Simulation summary

At the PBEsol level, TiSiO4 [I41/a] (on the lattice of ZrSiO4) shows a calculated lowest direct band-gap energy E$_{dir}$ of 2.359 eV.
At the HSE06 level, cubic InV$_3$ [Pm$\bar{3}$n] (at 6 GPa) shows a calculated bandgap energy of 0.00 eV. Measurements on InV3 (A15, Pm-3n) at ambient pressure find a band gap of 0 eV (a metal, no gap).
According to PBEsol, tetragonal NbSi$_2$TiY$_2$ [P$\bar{4}$m2] has a ΔE$_f$ of -0.71 eV atom⁻¹.
According to optB88-vdW, orthorhombic Cu$_2$O$_3$Si [Cmc2$_1$] has a calculated lowest direct band-gap energy E$_{dir}$ of 1.210 eV.
According to HSE06, tetragonal LaLiMgPd$_2$ [I$\bar{4}$m2] has a ΔE$_f$ of -0.73 eV atom⁻¹.
According to HSE06, orthorhombic ordered RhCd$_{0.5}$Hg$_{1.5}$ [Cmmm] (-1.5% uniaxial strain along [010]) has an electronic DOS in a window of about ±0.2 eV centered on the Fermi energy of 0.260 states/eV per atom, an E$_{strain}$ of 1.300 meV atom⁻¹ and an applied uniaxial stress (σ > 0 for tension) of -1.429 GPa.
According to PBEsol, K2CN2 [C2/m] has a static dielectric constant ε$_0$ of 7.0.
According to HSE06, PdAg8 [I4/mmm] has a volume of 17.4 A^3/atom.